Computed values

PBEsol against the same mixture run on L21 InCu₂Dy, compare: mixture finished: energy in PBEsol above the mixture of its competing phases = 27 meV per atom